Within PET-MAD-S 1.6 (machine-learned potential), tetragonal Ba-Ca-Pt compound BaCaPt (space group P4/nmm, No. 129) (remark: without LO-TO splitting) is found to have a highest zone-center phonon of 236 cm-1.
rhombohedral V-W-Mn compound V₂WMn₂ (space group R3̄m, No. 166) was studied in PET-OMat-S (machine-learned potential) (remark: without LO-TO splitting), where its highest zone-center phonon equals 298 cm-1.
Within rVV10, triclinic C₁₂H₂₄N₂Te₂ (space group P1̄, No. 2) (remark: without LO-TO splitting) is found to have a highest zone-center phonon of 3115 cm-1.
Within PBEsol, CsUO3Br (space group P21/m) (+3% uniaxial strain along [010], other dimensions held) (remark: without LO-TO splitting) is found to have a highest zone-center phonon of 822 cm-1.
Within PET-OMAD-S (machine-learned potential), cubic vanadium indium nitride V₃InN (space group Pm3̄m, No. 221) (remark: without LO-TO splitting) is found to have a highest zone-center phonon of 655 cm-1.
Within PBEsol, cubic Nb-Pd compound Nb₃Pd (space group Pm3̄n, No. 223) (remark: without LO-TO splitting) is found to have a highest zone-center phonon of 242 cm-1.
tetragonal lanthanum scandium oxide LaScO (space group P4/nmm, No. 129) was studied in r2SCAN (remark: without LO-TO splitting), where its highest zone-center phonon equals 406 cm-1.
Within SevenNet-l3i5 (machine-learned potential), tetragonal Al1 Au2 B1 Se4 (space group I4̄, No. 82) (remark: without LO-TO splitting) is found to have a highest zone-center phonon of 476 cm-1.
orthorhombic lanthanum palladium germanide La₃Pd₂Ge₂ (space group Immm, No. 71) was studied in HSE06 (remark: without LO-TO splitting), where its highest zone-center phonon equals 197 cm-1.
Within PBEsol, trigonal As1 In4 P2 Sb1 (space group P3m1, No. 156) (remark: without LO-TO splitting) is found to have a highest zone-center phonon of 309 cm-1.
rhombohedral Ag-Pt compound Ag₄Pt (space group R3̄m, No. 166) was studied in r2SCAN (remark: without LO-TO splitting), where its highest zone-center phonon equals 168 cm-1.
monoclinic barium nickel oxide Ba₂Ni₃O₈ (space group C2/m, No. 12) was studied in PET-OMat-S+D3(BJ) (machine-learned potential) (remark: without LO-TO splitting), where its highest zone-center phonon equals 601 cm-1.
Within SevenNet-0 (machine-learned potential), tetragonal Co-Ag-Cu compound CoAg₂Cu (space group P4/mmm, No. 123) (remark: without LO-TO splitting) is found to have a highest zone-center phonon of 177 cm-1.
Within EAM (force field), Ag8Zr (space group I4/mmm) (remark: without LO-TO splitting) is found to have a highest zone-center phonon of 185 cm-1.
Within MACE-MPA-0 (machine-learned potential), cubic Cr-Ir-Sn compound CrIr₂Sn (space group Fm3̄m, No. 225) (remark: without LO-TO splitting) is found to have a highest zone-center phonon of 185 cm-1.
Within PBEsol, rhombohedral As1 Li3 S3 Te1 (space group R3m, No. 160) (remark: without LO-TO splitting) is found to have a highest zone-center phonon of 440 cm-1.
Within rVV10, monoclinic potassium palladium mercury chloride K₂PdHg₂Cl₈ (space group C2/m, No. 12) (remark: without LO-TO splitting) is found to have a highest zone-center phonon of 321 cm-1.
NaRbLa2O4 (space group P-6m2) was studied in PBEsol (remark: without LO-TO splitting), where its highest zone-center phonon equals 436 cm-1.
Hf3ZrBi2As2 (space group P3m1) was studied in PBEsol (remark: without LO-TO splitting), where its highest zone-center phonon equals 261 cm-1.
monoclinic cadmium zirconium oxide Cd₂Zr₃O₈ (space group C2/m, No. 12) was studied in SevenNet-l3i5 (machine-learned potential) (remark: without LO-TO splitting), where its highest zone-center phonon equals 623 cm-1.
C4H16Cl4FeN2 (space group P21/c) (at 0.5 GPa) was studied in r2SCAN+D3(BJ) (remark: without LO-TO splitting), where its highest zone-center phonon equals 3376 cm-1.
trigonal Ga1 H1 Si1 Sr1 (space group P3m1, No. 156) ((101̄0) plane strained biaxially by -1.2%) was studied in HSE06 (remark: without LO-TO splitting), where its highest zone-center phonon equals 1167 cm-1.
Within LDA, a free-standing 2D crystal of titanium sulfide TiS₂ (biaxial in-plane strain ε = +3%) (remark: without LO-TO splitting) is found to have a highest zone-center phonon of 364 cm-1.
tetragonal Pt-Ni-Cu-Ga compound Pt₄NiCuGa₂ (space group P4/mmm, No. 123) was studied in PET-OMat-S (machine-learned potential) (remark: without LO-TO splitting), where its highest zone-center phonon equals 214 cm-1.